Task: estimate the r2SCAN result for U$_2$CoC$_2$ in I4/mmm (remark: without LO-TO splitting).
Answer: highest-frequency Γ mode without LO–TO splitting 680 cm^-1

Task: estimate the SevenNet-l3i5 (machine-learned potential) result for Ti2AuNiCu2In2 in P-4m2 (remark: without LO-TO splitting).
Answer: highest-frequency Γ mode without LO–TO splitting 211 cm^-1

Q: What does PET-MAD-S 1.6 (machine-learned potential) give for TaMo$_7$ in P4/mmm (remark: without LO-TO splitting)?
A: The highest-frequency Γ mode without LO–TO splitting is 223 cm^-1.

Q: What does EAM (force field) give for TiCo$_4$Cu in F$\bar{4}$3m (remark: without LO-TO splitting)?
A: The highest-frequency Γ mode without LO–TO splitting is 439 cm^-1.

Q: What does PBEsol give for Pd2In3Bi in Fmm2 (remark: without LO-TO splitting)?
A: The highest-frequency Γ mode without LO–TO splitting is 194 cm^-1.

Task: estimate the MACE-MPA-0 (machine-learned potential) result for Ca$_2$HgO$_3$ in P$\bar{3}$m1 (remark: without LO-TO splitting).
Answer: highest-frequency Γ mode without LO–TO splitting 445 cm^-1

Q: What does MACE-MPA-0 (machine-learned potential) give for Sc$_3$ZrPt$_2$ in P4/mmm (remark: without LO-TO splitting)?
A: The highest-frequency Γ mode without LO–TO splitting is 232 cm^-1.

Q: What does PBEsol give for Ru$_5$Au in P4/mmm (remark: without LO-TO splitting)?
A: The highest-frequency Γ mode without LO–TO splitting is 236 cm^-1.

Task: estimate the rev-vdW-DF2 result for BaAlGe in P-6m2 (remark: without LO-TO splitting).
Answer: highest-frequency Γ mode without LO–TO splitting 327 cm^-1

Task: estimate the PBEsol result for La$_2$SiO$_5$ in C2/c (+3% (001) biaxial strain) (remark: without LO-TO splitting).
Answer: highest-frequency Γ mode without LO–TO splitting 895 cm^-1

Q: What does PBEsol give for LiAgPbN$_2$ in P$\bar{4}$m2 (remark: without LO-TO splitting)?
A: The highest-frequency Γ mode without LO–TO splitting is 459 cm^-1.

Task: estimate the SevenNet-0 (machine-learned potential) result for V$_4$CrSi$_3$ in I4/mcm (remark: without LO-TO splitting).
Answer: highest-frequency Γ mode without LO–TO splitting 455 cm^-1

Task: estimate the PET-OMAD-S (machine-learned potential) result for HfZr$_2$Li$_3$ in I4/mmm (remark: without LO-TO splitting).
Answer: highest-frequency Γ mode without LO–TO splitting 415 cm^-1

Task: estimate the PBEsol result for LaBiGeN2O2 in P3m1 (remark: without LO-TO splitting).
Answer: highest-frequency Γ mode without LO–TO splitting 952 cm^-1

Q: What does MACE-MPA-0 (machine-learned potential) give for Zr$_3$PtNiCuAl$_3$ in P$\bar{6}$ (remark: without LO-TO splitting)?
A: The highest-frequency Γ mode without LO–TO splitting is 310 cm^-1.

Q: What does HSE06+D3(BJ) give for CTe$_2$ in Cmce (3 GPa) (remark: without LO-TO splitting)?
A: The highest-frequency Γ mode without LO–TO splitting is 1040 cm^-1.

Task: estimate the PET-MAD-S 1.6+D3(BJ) (machine-learned potential) result for Ba3As2S8 in P-3m1 (remark: without LO-TO splitting).
Answer: highest-frequency Γ mode without LO–TO splitting 454 cm^-1

Task: estimate the r2SCAN+D3(BJ) result for CS$_{14}$ in R$\bar{3}$m (1 GPa) (remark: without LO-TO splitting).
Answer: highest-frequency Γ mode without LO–TO splitting 1552 cm^-1

Task: estimate the PBEsol result for WPtNi$_6$ in P4/mmm (remark: without LO-TO splitting).
Answer: highest-frequency Γ mode without LO–TO splitting 270 cm^-1

Q: What does r2SCAN give for HfZrC$_2$ in P4/mmm (remark: without LO-TO splitting)?
A: The highest-frequency Γ mode without LO–TO splitting is 569 cm^-1.

Q: What does MACE-MPA-0 (machine-learned potential) give for HfZrIr$_2$Co$_2$Cd$_2$ in P$\bar{4}$m2 (remark: without LO-TO splitting)?
A: The highest-frequency Γ mode without LO–TO splitting is 205 cm^-1.

Task: estimate the EAM (force field) result for Pd$_4$Au$_5$ in I4/mmm (remark: without LO-TO splitting).
Answer: highest-frequency Γ mode without LO–TO splitting 157 cm^-1

Q: What does PBEsol give for Cs2NbVS4 in P-6m2 (remark: without LO-TO splitting)?
A: The highest-frequency Γ mode without LO–TO splitting is 413 cm^-1.

Q: What does rVV10 give for TiFe$_2$Ga in P4/mmm (remark: without LO-TO splitting)?
A: The highest-frequency Γ mode without LO–TO splitting is 298 cm^-1.

Task: estimate the MACE-MPA-0 (machine-learned potential) result for Cs$_2$NaIrO$_6$ in Fm$\bar{3}$m (remark: without LO-TO splitting).
Answer: highest-frequency Γ mode without LO–TO splitting 720 cm^-1

Q: What does LDA give for a sheet of Bi2O2ClBr (-1% biaxial strain in its plane) (remark: without LO-TO splitting)?
A: The highest-frequency Γ mode without LO–TO splitting is 535 cm^-1.

Task: estimate the PET-OMat-S (machine-learned potential) result for Ta$_3$CoAu$_2$Zn$_6$ in Cmmm (remark: not the ground state; without LO-TO splitting).
Answer: highest-frequency Γ mode without LO–TO splitting 197 cm^-1

Task: estimate the PBEsol result for Lu$_8$Fe$_2$InGa$_5$ in I4/mmm (remark: without LO-TO splitting).
Answer: highest-frequency Γ mode without LO–TO splitting 185 cm^-1

Q: What does PET-OMat-S (machine-learned potential) give for Hg2InAlCl4 in Cm (remark: doubtful: it relaxed to a cell whose proportions differ from the given one's by over 8%; without LO-TO splitting)?
A: The highest-frequency Γ mode without LO–TO splitting is 474 cm^-1.

Task: estimate the r2SCAN result for Hg$_2$Zn$_5$S$_7$ in I$\bar{4}$m2 (remark: without LO-TO splitting).
Answer: highest-frequency Γ mode without LO–TO splitting 326 cm^-1

Task: estimate the HSE06 result for TiCu$_2$Al$_5$ in I4/mmm (remark: without LO-TO splitting).
Answer: highest-frequency Γ mode without LO–TO splitting 332 cm^-1

Task: estimate the PET-MAD-S 1.6 (machine-learned potential) result for Sc$_2$Ag$_2$Cu$_2$MgIn in P$\bar{4}$m2 (remark: without LO-TO splitting).
Answer: highest-frequency Γ mode without LO–TO splitting 252 cm^-1